First-principles data

## gas-phase dissociation Mo(NtBu)(NMe2)⁻ → Mo(NtBu) + NMe2⁻
ωB97M-V//ωB97X-D3(BJ) results
remark: not checked against measurements; a ground state's spin is unsure
dissociation energy at 0 K: 3.86 eV

## CoSi2 (cobalt disilicide) (space group Fm-3m), dissolved Mg, chemical potentials bounded by the elemental phases or spontaneous vacancy formation, competing compounds not considered
r2SCAN results
remark: this method missed its lab check; this route is in doubt
equilibrium activation energy of diffusion by Si vacancies, from its most stable site (Co-rich): 3.33 eV
equilibrium activation energy of diffusion by Si vacancies, from its most stable site (Si-rich): 4.14 eV